With ωB97M-V//ωB97X-D3(BJ), we obtain for the electron-impact fragmentation of WF₂Cl gas into the cation WFCl⁺ and the atomic anion F⁻ (remark: not checked against measurements) a reaction threshold energy from thermochemistry at 0 K of 10.51 eV.

Calculations on the gas-phase dissociative electron attachment e⁻ + Et2S → CH3CH2S + C2H5⁻ (parent molecule: diethyl sulfide) with CCSD(T)//ωB97X-D3(BJ) (remark: not checked against measurements) yield a reaction threshold energy from thermochemistry at 0 K of 3.27 eV.

Calculations on the gas-phase dissociative ionization e⁻ + TaF5(NCMe) → TaF5⁺ + MeCN + 2 e⁻ (NCMe: acetonitrile) with ωB97M-V//ωB97X-D3(BJ) (remark: not checked against measurements) yield a reaction threshold energy from thermochemistry at 0 K of 14.35 eV.

With PBE0-D3(BJ)//ωB97X-D3(BJ), we obtain for the gas-phase dissociative ionization e⁻ + Hf(EtCp) → Hf⁺ + EtCp + 2 e⁻ (remark: not checked against measurements; an atom's spin-orbit lowering may be too small) a reaction threshold energy from thermochemistry at 0 K of 10.80 eV.

With r2SCAN-D4//ωB97X-D3(BJ), we obtain for the gas-phase EI fragmentation MoOFCl + e⁻ → [MoFCl]⁺ + O + 2e⁻ (remark: not checked against measurements) a reaction threshold energy from thermochemistry at 0 K of 15.48 eV.

With ωB97M-V//ωB97X-D3(BJ), we obtain for the gas-phase dissociative ionization e⁻ + ZnEt(OH) → Zn(OH)⁺ + C2H5 + 2 e⁻ (remark: not checked against measurements) a reaction threshold energy from thermochemistry at 0 K of 11.63 eV.

With r2SCAN-D4//ωB97X-D3(BJ), we obtain for the gas-phase dissociative electron attachment e⁻ + nacnac → CH3NC(CH3)CHC(CH3)NCH2 + H⁻ (parent molecule: the neutral radical of the N,N'-dimethyl-2,4-pentanediiminato ligand) (remark: not checked against measurements) a reaction threshold energy from thermochemistry at 0 K of 1.63 eV.

With ωB97M-V//ωB97X-D3(BJ), we obtain for the WHF₄⁻ + H dissociation channel of electron attachment to an isolated WH₂F₄ molecule (remark: not checked against measurements) a reaction threshold energy from thermochemistry at 0 K of -0.36 eV.

With PBE0-D3(BJ)//ωB97X-D3(BJ), we obtain for the C₂H₅⁻ + H dissociation channel of electron attachment to an isolated C₂H₆ molecule (parent molecule: ethane) (remark: not checked against measurements) a reaction threshold energy from thermochemistry at 0 K of 4.51 eV.

Calculations on the ZnF + Br⁺ + 2e⁻ channel in the electron ionization of gas-phase ZnFBr with B2GP-PLYP-D3(BJ)//ωB97X-D3(BJ) (remark: not checked against measurements) yield a reaction threshold energy from thermochemistry at 0 K of 15.46 eV.

With r2SCAN-D4//ωB97X-D3(BJ), we obtain for the gas-phase ion-pair formation e⁻ + InCl2(OPh) → InCl2⁻ + OPh⁺ + e⁻ (remark: not checked against measurements) a reaction threshold energy from thermochemistry at 0 K of 7.59 eV.

Calculations on the gas-phase dissociative ionization e⁻ + GaCl2(Me-amd) → GaCl(Me-amd) + Cl⁺ + 2 e⁻ (Me-amd: N,N'-dimethylacetamidinato) with PBE0-D3(BJ)//ωB97X-D3(BJ) (remark: not checked against measurements) yield a reaction threshold energy from thermochemistry at 0 K of 17.43 eV.

With r2SCAN-D4//ωB97X-D3(BJ), we obtain for the gas-phase dissociative ionization e⁻ + TMDSO → (CH3)2SiHOSiH(CH2)CH3 + H⁺ + 2 e⁻ (parent molecule: 1,1,3,3-tetramethyldisiloxane) (remark: not checked against measurements) a reaction threshold energy from thermochemistry at 0 K of 17.72 eV.

With ωB97M-V//ωB97X-D3(BJ), we obtain for the gas-phase dissociative ionization e⁻ + Mo(iPrCp)2H2 → Mo(iPrCp)H2 + iPrCp⁺ (rearranged) + 2 e⁻ (remark: not checked against measurements) a reaction threshold energy from thermochemistry at 0 K of 12.00 eV.

With r2SCAN-D4//ωB97X-D3(BJ), we obtain for the gas-phase ion-pair formation e⁻ + AlCl3(PMe3) → AlCl2(PMe3)⁺ + Cl⁻ + e⁻ (remark: not checked against measurements) a reaction threshold energy from thermochemistry at 0 K of 7.34 eV.

Calculations on the gas-phase dissociative electron attachment e⁻ + Hf(NMe2)2(NEtMe) → Hf(NMe2)2 + NEtMe⁻ with r2SCAN-D4//ωB97X-D3(BJ) (remark: not checked against measurements) yield a reaction threshold energy from thermochemistry at 0 K of 3.39 eV.

With B2GP-PLYP-D3(BJ)//ωB97X-D3(BJ), we obtain for the gas-phase ion-pair formation e⁻ + BMe(NH2) → BMe⁺ + NH2⁻ + e⁻ (remark: not checked against measurements) a reaction threshold energy from thermochemistry at 0 K of 12.60 eV.

Calculations on the gas-phase ion-pair formation e⁻ + BF3(OH2) → BF2(OH2)⁺ + F⁻ + e⁻ with B2GP-PLYP-D3(BJ)//ωB97X-D3(BJ) (remark: not checked against measurements) yield a reaction threshold energy from thermochemistry at 0 K of 9.68 eV.

Calculations on the gas-phase dissociative ionization e⁻ + Ru(allyl)Cl(CO) → RuCl(CO) + allyl⁺ + 2 e⁻ with B2GP-PLYP-D3(BJ)//ωB97X-D3(BJ) (remark: not checked against measurements; a ground state's spin is unsure) yield a reaction threshold energy from thermochemistry at 0 K of 11.65 eV.

With ωB97M-V//ωB97X-D3(BJ), we obtain for the gas-phase dissociative ionization e⁻ + SiH2(OtBu) → SiH(OtBu) + H⁺ + 2 e⁻ (remark: not checked against measurements) a reaction threshold energy from thermochemistry at 0 K of 15.64 eV.

With r2SCAN-D4//ωB97X-D3(BJ), we obtain for the gas-phase dissociative electron attachment e⁻ + WO2Br → WOBr + O⁻ (remark: not checked against measurements) a reaction threshold energy from thermochemistry at 0 K of 5.83 eV.

Calculations on the gas-phase EI fragmentation SiOFBr + e⁻ → [SiOF]⁺ + Br + 2e⁻ with CCSD(T)//ωB97X-D3(BJ) (remark: not checked against measurements) yield a reaction threshold energy from thermochemistry at 0 K of 13.67 eV.

With PBE0-D3(BJ)//ωB97X-D3(BJ), we obtain for CoBr(g) + e⁻ → Co(g) + Br⁻(g) (remark: not checked against measurements; the double hybrid and the other functionals disagree) a reaction threshold energy from thermochemistry at 0 K of 0.13 eV.

With CCSD(T)//ωB97X-D3(BJ), we obtain for the GeI₂⁻ + Cl dissociation channel of electron attachment to an isolated GeClI₂ molecule (remark: not checked against measurements) a reaction threshold energy from thermochemistry at 0 K of 0.27 eV.